Simulation summary

amorphous SiO2 slab terminated with OH at an areal density of 4.1 nm⁻², etch step (*O)3SiCl + HF(g) → (*O)2SiClF + *OH (HF breaking the Si-O back bond), reacting Si initially has nearest neighbors O at 1.61, 1.63 and 1.64 Å and Cl at 2.01 Å and loses its bond to the one at 1.64 Å, 1.45 nm² cell by HSE06-D3(BJ)//r2SCAN+rVV10 (remark: r2SCAN+rVV10 missed its lab check on barriers; one patch of a glass that a learned potential made; one site of one small amorphous model; the surface is metastable, as it has a lower form) => activation energy from the adsorbed state 1.43 eV, energy of the transition state with respect to the infinitely separated reactants 0.81 eV, Ea,rev 1.99 eV